Calculated properties

Q: What does r2SCAN meta-GGA give for Ca₄Ag₂Au [R-3m]?
A: The plasma energy ħω_p is 3.55 eV, the root mean square (RMS) electron velocity on the Fermi surface is 3.67 ×10⁵ m/s, the interconnect figure of merit ρλ is 18.7 ×10⁻¹⁶ Ω m², the min. plasma freq. is 3.39 eV, the maximum plasma energy ħω_p is 3.63 eV and the ρ0λ along the best axis is 17.8 ×10⁻¹⁶ Ω m².